Computed values

crystal  space group  system  functional  remark  surface energy γ [J/m2]
ordered Ca₃Ga₀.₅Al₀.₅  I4/mmm  (1 0 0) face, 10.5-Å-thick slab  vdW-DF-cx  doubtful: it includes the strain energy of another functional's geometry  0.8
MgPd₆Ga₈  R3̄  (0001) face, 10.3-Å-thick slab  r²SCAN+SOC  doubtful: it includes the strain energy of another functional's geometry  1.2